Within r2SCAN+rVV10, SiH3(NSi2H6) adsorbed on a full inhibitor layer of aniline (bound by aniline → C6H6N* + ½ H2; 2.0 per nm²), less one molecule per cell, on pristine W(110) (1.48 nm² supercell) (remark: not checked against measurements) is found to have a molecular E_ads, negative for exothermic adsorption of -6.27 eV. Within rev-vdW-DF2//r2SCAN+rVV10, H2 adsorbed on a full inhibitor layer of pivalic acid (bound by tBuCOOH + OH* → C5H9O2* + H2O; 2.8 per nm²) on amorphous SiO₂ with 4.1×10¹⁴ OH/cm² (1.45 nm² supercell) (remark: r2SCAN+rVV10 missed its lab check on layers' densities and losses; one patch of a glass that a learned potential made; the slab has a lower form) is found to have a molecular E_ads, negative for exothermic adsorption of -0.13 eV. Within HSE06-D3(BJ)//r2SCAN+rVV10, (1,3-cyclohexadiene)(p-cymene)ruthenium adsorbed on OH- and NH-terminated β-Si₃N₄(0001) (6.0 OH/nm², 6.0 NH/nm²) (1.50 nm² supercell) (remark: not checked against measurements; the slab has a lower form) is found to have a molecular E_ads, negative for exothermic adsorption of -0.92 eV. (2,4-dimethylpentadienyl)(ethylcyclopentadienyl)ruthenium adsorbed on a full inhibitor layer of (dimethylamino)trimethylsilane (bound by SiMe3(NMe2) → SiC5H14N* + ½ H2; 1.9 per nm²), less one molecule per cell, on pristine Ru(0001) (1.57 nm² supercell) was studied in r2SCAN+rVV10 (remark: not checked against measurements), where its molecular E_ads, negative for exothermic adsorption equals -1.43 eV. Within r2SCAN+rVV10, tricarbonyl(cycloheptatriene)molybdenum adsorbed on a full inhibitor layer of bis(dimethylamino)dimethylsilane (bound by SiMe2(NMe2)2 + H* → SiC4H12N* + C2H7N; 1.8 per nm²) on amorphous Al₂O₃ with 7.2×10¹⁴ OH/cm² (1.11 nm² supercell) (remark: not checked against measurements; one patch of a glass that a learned potential made; the slab has a lower form) is found to have a molecular E_ads, negative for exothermic adsorption of -0.68 eV.